When Ge on Ga's site at the antiphase boundary on (110) in GaAs (F-43m) (after sliding sideways from the ideal structure, charge +1, relative to its site in the bulk) is calculated with r²SCAN (VASP) (remark: not checked against measurements), the site energy ΔE with a coordination shell of 1 Ga and 3 As, 0.9 Å from the central plane of the planar defect is -0.381 eV, the E<sub>site</sub> at d = 3.0 Å from the fault center (next to 4 As) is 0.032 eV, the E<sub>site</sub> at d = 5.0 Å from the fault center (next to 4 As) is -0.021 eV and the E<sub>site</sub> at d = 7.0 Å from the fault center (next to 4 As) is 0.022 eV.
When B substituting for Si at an intrinsic stacking fault (ISF) on (111) in elemental silicon (Si) (Fd-3m, #227) (-1 charge state, referenced to the corresponding site in the bulk) is calculated with HSE06 on r²SCAN geometries (VASP) (remark: not checked against measurements; may be wrong, to judge by measurements), the segregation energy in a hexagonally stacked layer 0.4 Å from the fault centre is 0.049 eV, the segregation energy in a hexagonally stacked layer 2.8 Å from the fault centre is 0.045 eV and the site energy at 5.9 Å from the fault center (cubic stacking) is 0.001 eV.
We ran PBEsol on rescaled r²SCAN geometries (VASP) on interstitial H at the triple Shockley stacking fault (5,3) on (0001) in SiC (P63mc) (4H polytype, Zhdanov numbers counted towards the Si face, charge +1, relative to its lowest site in the bulk on the polar fault's lower-energy side) (remark: not checked against measurements; a relaxation didn't converge; uncertain by about 0.01 eV from the potential step across the fault) and found that its relative energy of the site coordinated by 1 C, 2.2 Å from the fault centre towards the anion-terminated face is 0.129 eV and its relative energy of the site coordinated by 1 C, 4.7 Å from the fault centre towards the anion-terminated face is 0.067 eV.
We ran PBEsol on rescaled r²SCAN geometries (VASP) on interstitial Cu at the (111) extrinsic stacking fault in germanium (Ge) (Fd-3m, #227) (defect charge +1, most favorable bulk site taken as zero) (remark: not checked against measurements) and found that its E<sub>site</sub> at d = 1.7 Å from the fault center (next to 6 Ge) is -0.070 eV.